compound  symmetry  system  theory  volume [Å³/atom]
tetragonal ZrNi2SiGe  #107  superlattice with 1/1 periodicity  r²SCAN  14.1